DFT results

Calculations on [RuO3(OH)(H2O)]- in aqueous media (trigonal bipyramidal, triplet) with ωB97M-V/SMD//B3LYP-D4 with no outer waters yield a smallest Wiberg bond order between Ru and an oxo ligand of 1.25, a largest Wiberg bond order between Ru and an oxo ligand of 1.26, a WBI(Ru–OH) of 0.56 and a Wiberg bond order between Ru and coordinated water of 0.19.